According to r²SCAN, Br_O in bixbyite In₂O₃ [No. 206] (charge +3, atom: In with 4 O at 2.04 to 2.11 Å and 1 Br at 2.57 Å, 2.6 Å from the defect) has a Bader charge of In (ground state) of 1.82 e and a change in the Bader charge of In (from the perfect crystal) of -0.11 e.